DFT results

At the r²SCAN+rVV10 level, the reaction Si-F + HBr → Si-Br + HF of one molecule with one Si-F bond in amorphous silicon oxyfluoride (SiOF) whose F atomic fraction is 7% (represented by Si36F8O68) (at one 1.59 Å bond picked for a low transition state, with the attacked Si bonded to 1 F and 3 O, and the leaving F to 1 Si, in the product) (remark: the glass is a bond-switching model) shows a Si(attacked)–Br(molecule) distance of 2.19 Å. According to r²SCAN+rVV10, the reaction Si-H + HBr → Si-Br + H2 of one molecule with one Si-H bond in SiN:H (amorphous, H content 20 at.%, model Si44N62H26) (at one 1.48 Å bond picked for a low product, with the attacked Si bonded to 1 H and 3 N, and the leaving H to 1 Si, in the product) (remark: the glass is a bond-switching model) has a Si(attacked)–Br(molecule) distance of 2.25 Å.